DFT results

OH-terminated monoclinic ZrO2(-111) (4.5 bridging OH nm⁻²), band of the bend of OH bonded to two Zr (the higher in wavenumber of 2 such; 2 modes per cell) at the reacting site after the step O-H* + HfCl4 → O-HfCl3* + HCl, 1.3 nm² per periodic cell; r²SCAN+rVV10 (remark: such values missed their lab check in r2SCAN+rVV10; the product may have lower forms); harmonic wave number of the lowest-energy mode in the band 804 cm-1; harmonic wave number of the uppermost mode in the band 830 cm-1
HCHO/hydroxylated anatase TiO2(001), terminal OH density 4.7 nm⁻², coverage 0.78 per nm², reacted: CH3O2 (with OH from the surface, on Ti); HSE06-D3//r²SCAN+rVV10 (remark: not checked against measurements; the real surface's reconstruction is left out; other products may be lower); energy of reactive adsorption from the gas phase, negative for exothermic adsorption -1.14 eV
bare Au(111) substrate, ordered monolayer of the phosphonic acid C6H7O3P (R-PO(OH)2 → RPO3H* + ½ H2, R = phenyl); rev-vdW-DF2 (remark: this kind of calculation missed its lab check; without the herringbone reconstruction); surface density that minimises the energy per adsorbed molecule (3.43, 3.92 and 4.58 compared) 4.58 molecules/nm²
gaseous MoEtCl, name: chloro(ethyl)molybdenum; ωB97X-D3(BJ); Mo–C distance (center to ligand) 2.091 Å; Mo–Cl interatomic distance 2.302 Å; θ_C-Mo-Cl 128 degrees
orthorhombic Ga4 Lu1 Ni1 (No. 63), DFT-r2SCAN optimised structure, a0 < c0 < b0; r²SCAN with spin–orbit coupling + Boltzmann transport with a constant mean free path (remark: not checked against measurements); [ρ(B) − ρ(0)]/ρ(0) (orbital, B ⊥ J, mean of three axes, Bλ = 100 T nm) 3.1 %; [ρ(B) − ρ(0)]/ρ(0) (orbital, B ⊥ J, mean of three axes, Bλ = 1000 T nm) 59 %; longitudinal orbital MR (three-axis average, field × mean free path = 100 T nm) 1.5 %; longitudinal orbital MR (three-axis average, field × mean free path = 1000 T nm) 24 %
polar o-phase (Pca21) HfO2 (011) film with 8 layers of metal ions and vacuum on both sides, polar axis along c, 1 O per surface replaced by 2 Cl each, per 37 Å² cell; one-shot HSE06 on r²SCAN+rVV10 orbitals and geometries (remark: not checked against measurements; it may have no barrier to the lower form; only metastable; the k-mesh can miss a band edge); electron affinity E_vac − EC (bulk EC, surface with positive bound polarization charge) 2.53 eV; electron affinity from the bulk CBM at the negative polar surface 3.92 eV
Al(CH2CHCH2)Cl2 on the mixed aluminum/iridium-terminated IrAl (110) surface; rev-vdW-DF2 (remark: this method missed its lab check on binding energies); free energy of adsorption with harmonic vibrational contributions at 200 °C and 10 Pa -1.36 eV; free energy of adsorption with harmonic vibrational contributions at 300 °C and 10 Pa -1.05 eV; free energy of adsorption with harmonic vibrational contributions at 400 °C and 10 Pa -0.74 eV
aqueous-phase deprotonation [Al(H2O)6]³⁺ → [Al(OH)(H2O)5]²⁺ + H⁺; ωB97M-V/SMD//B3LYP-D4 with 12 explicit outer waters plus a DLPNO-CCSD(T) correction found without them (remark: the same calculation in ωB97M-V/SMD missed its lab check; the method's mean absolute error on like measurements is 1.9 log units); pKa (25 °C) 4.1
orthorhombic Ge2 Pt1 (No. 58), geometry optimized at the r²SCAN level, axis convention c < a < b; r²SCAN with spin–orbit coupling + Boltzmann transport with a constant mean free path (remark: the same calculation in r2SCAN missed its lab check); effective carrier density derived from the magnitude of the averaged Hall coefficient at 295 K 0.915 ×10²² cm⁻³; μH/λ at 295 K (mean free path λ in nm) 3.66 cm²/Vs
Lu-Nb co-doped m-HfO2 (P21/c), 3.12 cat% Lu and 3.12 cat% Nb, fully relaxed, single Hf30LuNbO64 SQS; r²SCAN+rVV10; mean Bader net atomic charge on lutetium 2.21 e; mean Bader net atomic charge on hafnium 2.72 e; mean Bader net atomic charge on niobium 2.88 e; mean Bader net atomic charge on oxygen -1.36 e
low-density a-InGaZnO4 (ρ = 4.75 g/cm³), quenched structure 6, no defects; r²SCAN ΔSCF (remark: such values missed their lab check; a learned potential made the glass); change in the site-averaged binding-energy spacing ΔEB(O 1s − In 3d) on going from crystalline In2O3 to the sample 0.05 eV; avg. O 1s − Ga 2p BE separation shift (sample minus β-Ga2O3 crystal) -0.29 eV; change in the site-averaged binding-energy spacing ΔEB(O 1s − Zn 2p) on going from crystalline ZnO to the sample -0.30 eV
amorphous multicomponent oxide with In, Ga and Zn cations in a mole ratio of 10:1:1, O atom (bonded to 4 In; 3.05 Å from the defect) at an O vacancy (charge +2; the missing O was bonded to 3 In; nearest metals In at 2.3 Å, In at 2.5 Å, In at 3.0 Å, In at 3.2 Å and In at 3.5 Å); r2SCAN (remark: such values missed their lab check; a learned potential made the glass); C_Q(¹⁷O) -1.29 MHz; EFG asymmetry parameter η 0.55
AlN(0001), with NH2 on three in four of the top Al atoms and NH3 on the rest, surface Al atom (bonded to 3 N, and to Cl of the adsorbate; 2.0 Å below the adsorbate-free surface's top heavy atom) beside reacted SiCl4 (split into Cl3H2NSi (with NH2 from the slab, with no bond to the surface) and Cl (on Al)), coverage 1.00 per nm²; PBEsol ΔSCF on r²SCAN+rVV10 geometries (remark: its lab check passed, but had no case like this; the slab has an unscreened polarization field; the slab's own field lowers the top's lines by roughly 0.55 eV against the substrate's; its calibration, in a metal, may not carry over; other products may be lower); Al 2p3/2 core-level binding energy (CLBE, from the surface's pre-adsorption vacuum level, aligned to one measured peak) 77.37 eV
hydroxylated α-cristobalite SiO2(101) (single silanols, 4.9 OH/nm²), O atom (bonded to W) of intact adsorbed WOF4, θ = 0.61 nm⁻²; PBEsol ΔSCF on r²SCAN+rVV10 geometries (remark: not checked against measurements); ΔEB(O 1s) relative to W-bonded O in WOF4 gas -1.48 eV
bare Cu(111), reaction Hhfac → hfac* + H* (by O-H scission; Hhfac = hexafluoroacetylacetone (enol)), 0.88 nm² cell; optB88-vdW//r²SCAN+rVV10 (remark: r2SCAN+rVV10 missed its lab check on barriers); barrier height measured from the adsorbed state 0.48 eV; transition-state energy relative to the separated reactants 0.21 eV
In-substituted Si3Ge (P-4m2, 2.08% of Si atoms replaced, dopant density 7.5×10²⁰ cm⁻³), ordered alloy, periodic array of neutral dopants, site beside 2 Si and 2 Ge, at the undoped r2SCAN lattice, site symmetry mm2, no spin-orbit coupling; HSE06 on r²SCAN geometries (remark: this method missed its lab check; another form is close in energy, and other methods may prefer it); calculated ΔEg on doping (host-like band edges) -0.157 eV
otherwise clean Ge(001)-2×1, with one B atom as the first atom's partner in its dimer, reaction H* + H* → H2(g) (recombinative desorption) at neighbouring atoms of two dimers in one row (Ge-H and Ge-H), 2.56 nm² cell; RPBE//r²SCAN+rVV10 (remark: r2SCAN+rVV10 missed its lab check on barriers); barrier height 1.36 eV; reverse barrier height with respect to the products in their adsorbed state 0.78 eV
4H-SiC (P63mc), In on C's site, on the 2b site with 4 Si neighbours at a mean 1.88 Å; HSE06 (remark: a charge may not be stable; not checked against measurements); highest thermodynamically stable charge state 4 e
an extra Li atom in amorphous ZrSiO4, charge +1, mean over cells' lowest sites; r2SCAN (remark: this method missed its lab check; a learned potential made the glass); distance from Li to its nearest neighbor 1.96 Å
intermediate of the gas-phase ligand exchange Al(CH3CH(CH3)O)(CH3)2 + BH3 → AlH(CH3CH(CH3)O)(CH3) + BH2CH3, S = 0, new bonds formed and old bonds not yet broken; ωB97X-D3(BJ); r_B–C (bond formed during the reaction) 1.70 Å; MBO(B–C) for the bond formed during the reaction 0.82
cubic Co (No. 225), pair of oxygen interstitials, 108-atom host supercell; PBEsol on rescaled r²SCAN geometries (remark: not checked against measurements); E_bind for the most energetically favourable geometry found (positive if bound) 0.161 eV
amorphous indium-gallium oxide (1:2 In:Ga), O atom (neighbours Ga at 1.86 Å (which has 4 O), In at 2.07 Å (4 O), In at 2.08 Å (5 O); 1.92 Å from the defect) at an O vacancy (charge +1; the missing O was bonded to 4 In; nearest metals In at 2.2 Å, In at 2.3 Å, In at 2.3 Å, Ga at 3.3 Å and Ga at 3.6 Å); LAK on r²SCAN geometries (remark: not checked against measurements; a learned potential made the glass; it may ionize in a larger cell; this form is never the stable one in HSE06); isotropic component of the ¹⁷O hyperfine tensor -111 MHz; ¹⁷O hyperfine principal value (smallest in magnitude) -102 MHz; ¹⁷O hyperfine coupling Ayy (intermediate-magnitude principal value) -103 MHz; largest-magnitude principal value of the ¹⁷O hyperfine tensor -126 MHz
gaseous CrOF2, name: difluorooxochromium; ωB97M-V//ωB97X-D3(BJ); ground-state spin multiplicity (2S + 1) 3
gas-phase reaction WCl5 + Si(OCH3)(OSiH3)3 → W(CH3O)Cl4 + SiCl(OSiH3)3, second reactant: a molecular model of a methoxy group; surface modeled: silica; transition-state theory with Eckart tunneling on ωB97M-V//ωB97X-D3(BJ) (remark: not checked against measurements; strong spin-orbit coupling is left out); log10 per-collision reaction probability (HPL, 100 °C) -11.0; log10 per-collision reaction probability (HPL, 200 °C) -10.4; log10 per-collision reaction probability (HPL, 300 °C) -9.9; log10 per-collision reaction probability (HPL, 400 °C) -9.6